* ZrHfO4 in P-4m2, at 8 GPa: CHGNet 0.3.0 (machine-learned potential) lowest optical phonon at the zone centre (negative if imaginary) 113.5 cm⁻¹
* InYB2N4 in Cm: PET-OMat-S (machine-learned potential) formation energy -0.49 eV/atom